DFT results

cubic CdSe (110)/cubic CdS (110) by r²SCAN+rVV10 => shortest nearest-neighbour distance across the interface 2.53 Å, interfacial dipole 0.00 eV
SiC$_2$N$_4$ (110)/CsH (100) by r²SCAN+rVV10 => shortest nearest-neighbour distance across the interface 3.31 Å
NbAs (001)/NaMgAs (001) by r²SCAN+rVV10 => shortest nearest-neighbour distance across the interface 2.88 Å, interfacial dipole 1.44 eV
P63/mmc CuS(0001) on P-4m2 InGaAs2(100) [zincblende (110)] by r²SCAN+rVV10 => shortest nearest-neighbour distance across the interface 2.40 Å, interfacial dipole 0.89 eV
AuSn (10-11)/SiO$_2$ (001) (P4$_1$2$_1$2) by r²SCAN+rVV10 => shortest nearest-neighbour distance across the interface 2.74 Å, interfacial dipole 0.32 eV
Fe (110)/NbP (001) by r²SCAN+rVV10 (remark: the work of separation and contact potential missed their lab checks) => shortest nearest-neighbour distance across the interface 2.24 Å, junction contact potential 0.52 eV
LaMg$_2$ (111)/6H SiC (0001)B by r²SCAN+rVV10 => shortest nearest-neighbour distance across the interface 2.32 Å, interfacial dipole -1.86 eV
R-3m Bi(01-12) on Fd-3m Ca2Ta2O7(100) by r²SCAN+rVV10 => shortest nearest-neighbour distance across the interface 2.66 Å, interfacial dipole 0.02 eV
I41md TaAs(001) on Pm-3m Sr3BiN(100) by r²SCAN+rVV10 => shortest nearest-neighbour distance across the interface 1.86 Å
NbSe$_3$ (001)/LuNbO$_4$ (010) by r²SCAN+rVV10 => shortest nearest-neighbour distance across the interface 2.79 Å, interfacial dipole -0.13 eV
TaN (10-10) (P-62m)/Ba$_3$P$_4$ (010) by r²SCAN+rVV10 => shortest nearest-neighbour distance across the interface 2.48 Å, interfacial dipole 2.30 eV
Ni$_3$Sn$_4$ (001)/cubic GaN (100) by r²SCAN+rVV10 => shortest nearest-neighbour distance across the interface 1.96 Å
orthorhombic BaTiO$_3$ (100)/cubic CdSe (100) by r²SCAN+rVV10 => shortest nearest-neighbour distance across the interface 2.10 Å
Cu$_2$ZnSnS$_4$ (100)/AlGaAs$_2$ (001) [zincblende (100)] by r²SCAN+rVV10 => shortest nearest-neighbour distance across the interface 2.32 Å
cubic SrZrO$_3$ (100)/As$_2$O$_5$ (100) by r²SCAN+rVV10 => shortest nearest-neighbour distance across the interface 2.03 Å
P4bm Ba2TiSi2O8(100) on Fd-3m C(111) by r²SCAN+rVV10 => shortest nearest-neighbour distance across the interface 2.82 Å
NbP (001)/MgCN$_2$ (01-12) by r²SCAN+rVV10 => shortest nearest-neighbour distance across the interface 3.04 Å, interfacial dipole 0.34 eV